Se1 Te1 [P2, #3]
functional: PET-OMAD-S+D3(BJ) (machine-learned potential)
remark: doubtful: it relaxed to a cell whose proportions differ from the given one's by over 8%
volume per atom: 26.1 Å³ per atom

ordered Mg$_{0.25}$Zn$_{0.75}$O [R3m, #160]
functional: SevenNet-l3i5 (machine-learned potential)
volume per atom: 12.4 Å³ per atom

Al4 As2 N1 P1 [Pmm2, #25]
functional: MACE-MPA-0 (machine-learned potential)
volume per atom: 18.8 Å³ per atom

ordered InSe$_{0.5}$S$_{0.5}$ [P$\bar{3}$m1, #164]
functional: MACE-MPA-0+D3(BJ) (machine-learned potential)
volume per atom: 28.8 Å³ per atom

Al1 Co3 Fe2 [P$\bar{3}$m1, #164]
functional: PET-OMat-S (machine-learned potential)
volume per atom: 11.6 Å³ per atom

S8 Sn1 Ti2 Zr1 [P2, #3]
functional: rev-vdW-DF2
volume per atom: 20.9 Å³ per atom

In2 S4 Sb1 Tl1 [I$\bar{4}$2m, #121]
functional: PBE
volume per atom: 29.8 Å³ per atom

Ir3 Ru1 [Pm$\bar{3}$m, #221]
functional: PBE
volume per atom: 14.3 Å³ per atom

ordered Sn$_{0.5}$Ge$_{0.5}$ [P6$_{3}$/mmc, #194]
functional: LDA
volume per atom: 22.9 Å³ per atom

Hf2Nb4B4C [C2]
functional: PET-OMat-S (machine-learned potential)
volume per atom: 13.7 Å³ per atom

Bi1 Se1 Te1 Tl1 [R3m, #160]
functional: PET-MAD-S 1.6 (machine-learned potential)
volume per atom: 33.0 Å³ per atom

ordered Cd$_{0.75}$Hg$_{0.25}$Te$_{0.5}$S$_{0.5}$ [Cm, #8]
functional: SevenNet-l3i5 (machine-learned potential)
volume per atom: 31.2 Å³ per atom

Ge2Bi2Te5 [Cm]
functional: r2SCAN
remark: doubtful: the k-mesh, or the interpolation on it, may be too coarse
volume per atom: 33.7 Å³ per atom

Ag2 Co1 Cu2 Rh3 [P1, #1]
functional: MACE-MPA-0 (machine-learned potential)
volume per atom: 14.3 Å³ per atom

Al1 Co2 Ni1 [I4/mmm, #139]
functional: SevenNet-l3i5 (machine-learned potential)
volume per atom: 11.4 Å³ per atom

Al1 In2 O6 Sc1 [R3, #146]
functional: PBEsol
volume per atom: 11.3 Å³ per atom

ordered MgGe$_{0.5}$Si$_{0.5}$O$_{3}$ [R3, #146]
functional: PBE+D3(BJ)
volume per atom: 9.5 Å³ per atom

HfTiS2Se2 [Pm]
functional: PBE+D3(BJ)
volume per atom: 21.1 Å³ per atom

ZrHfSi2O8 [Cmmm]
functional: SevenNet-l3i5 (machine-learned potential)
volume per atom: 10.5 Å³ per atom

ordered Al$_{0.375}$Ga$_{0.625}$As [Cm, #8]
functional: r2SCAN
volume per atom: 22.8 Å³ per atom

ordered MgS$_{0.5}$Se$_{0.5}$ [R3m, #160]
functional: PBE
volume per atom: 24.9 Å³ per atom

rhodium aluminide [R$\bar{3}$m, #166]
functional: MACE-MPA-0 (machine-learned potential)
volume per atom: 13.5 Å³ per atom

Sc3B2AlN6 [Cm]
functional: PBEsol
volume per atom: 11.6 Å³ per atom

4H-stannic sulfide
functional: revPBE+D3(BJ)
volume per atom: 21.7 Å³ per atom